Simulation summary

| formula | symmetry | case | functional | mean bond length at the Ag site for 14-fold coordination [angstrom] |
|---|---|---|---|---|
| Nb10CuAg | Cmmm | (2,2) superlattice | DFT (r2SCAN) | 3.035 |